DFT results

We ran vdW-DF-cx on VRuCo₂ (space group #123) and found that its electronic density of states near the Fermi level (within about 0.2 eV) is 0.979 states/eV per atom and its average band velocity magnitude at E_F is 3.343 10⁵ m/s.
We ran DFT-HSE06 on ScBiO₄ (space group #65) (at 4 GPa) and found that its m_e* is 0.29 m₀.
We ran DFT-PBEsol on Au₃Sb₂ (space group #72) and found that its V/N is 22.0 Å³ per atom.
We ran DD-r2SCANH on K₂SrPbI₆ (space group #225) (on the lattice of K2CaPbI6) and found that its calculated electronic band gap is 4.92 eV.
We ran DFT-r2SCAN on YHfSb (space group #129) and found that its second-order elastic constant C33 is 167.9 GPa, its second-order elastic constant C44 is 47.34 GPa, its ν_H is 0.282, its longitudinal wave speed c_L in a polycrystal is 4.229 km s⁻¹, its transverse sound velocity v_t of the polycrystalline aggregate is 2.329 km s⁻¹ and its Debye temperature from elastic wave velocities is 264.3 K.
We ran PBEsol+DMFT on MoFe₂Ni₅ (space group #139) and found that its largest long-lived d-shell local moment in the paramagnetic state is 1.730 Bohr magnetons and its max. d-shell μ_inst is 2.292 Bohr magnetons.
When MnFeNi4Ga2 (space group P4/mmm) (+2% uniaxial strain along [001]) is calculated with DFT-PBEsol, the electronic density of states near the Fermi level (within about 0.2 eV) is 0.683 states/eV per atom, the spin polarization around the Fermi energy is -46.91 %, the largest atomic spin magnetic moment is 3.170 Bohr magnetons, the strain energy is 0.985 meV/atom and the σ (uniaxial, tension positive) is 1.765 GPa.
We ran DFT-PBEsol on HfS₂ (space group #137) and found that its m_e* is 0.44 m₀.